We ran PET-OMat-S (machine-learned potential) on ordered TiGe₀.₄Si₀.₆ (space group P2/m) (at 4.5 gigapascals) and found that its volume per atom is 14.5 Å³ per atom. We ran LDA on Ga₂BPAs₂ (space group Imm2) and found that its volume per atom is 18.2 Å³ per atom.